## SiO₂ on (1-100)-oriented SiC (4H polytype), mean line of the regular C atoms inside the 4H-SiC in a stack
PBEsol on HSE06 geometries results
remark: one small model of the interface
standard deviation over atoms of the initial-state C 1s shift: 0.06 eV